Calculated properties

formula	symmetry	system	method	remark	result
zirconium titanium niobium nitride Zr2TiNb2N5	I4mm	oxygen incorporated on the nitrogen sublattice (O_N) (next to 2 Nb and 4 Zr), 1 in 25	r²SCAN	doubtful	substitution energy -2.13 eV
scandium monoselenide (ScSe)	P-6m2	(11-20) surface plane, 12.6 Å film	r²SCAN	-	mean distance to the nearest neighbour 2.691 Å; distance between the film's outermost nuclei 11.32 Å; shortest distance between two atoms 2.620 Å
Ta-Ru-Pd-Sn compound Ta2RuPdSn2	I-42d	-	HSE06	-	elastic constant C44 82.54 GPa; Poisson's ratio (Hill average) 0.313; longitudinal speed of sound in a polycrystal 4.923 km/s; transverse speed of sound in a polycrystal 2.568 km/s; elastic Debye temperature 317.5 K
Y-Ir-Ni compound Y2IrNi	Fm-3m	(110) surface plane, 9.5 Å film	BLYP	-	density of states within about 0.2 eV of the Fermi level 0.613 states/eV per atom
SiSn	Pm	bismuth incorporated on the tin sublattice (Bi_Sn) (site 3 of 6), 1 in 12	MACE-MPA-0 (machine-learned potential)	-	substitution energy 0.45 eV
AgBSe2	-	(110) slab, about 8 Å thick (on the ordered crystal's own axes)	LDA	-	electron affinity 3.95 eV
Ta-V-W compound TaV5W4	P4/mmm	-	HSE06	-	density of states within about 0.2 eV of the Fermi level 0.836 states/eV per atom
Nb6CP2	C2/m	neutral niobium vacancy (V_Nb) (14-fold site), 27-atom cell	HSEsol	-	density of states within about 0.4 eV of the Fermi level 0.375 states/eV per atom